C on O's site next to Nb on Hf's site in monoclinic HfO2 in P21/c (charge +2, spin 1/2, on the O site with 3 Hf at a mean 2.08 Å, about C1 symmetry, nucleus: C with 1 O at 1.40 Å, 1 Nb at 2.02 Å and 1 Hf at 2.30 Å, part of the defect and with the most spin) was studied in r2SCAN on HSE06 geometries (remark: in a test radical the isotropic part was over 25% off the all-electron value), where its isotropic ¹³C hyperfine coupling a equals 145 MHz and its axial ¹³C hyperfine coupling b (A∥ = a + 2b) equals 60.3 MHz.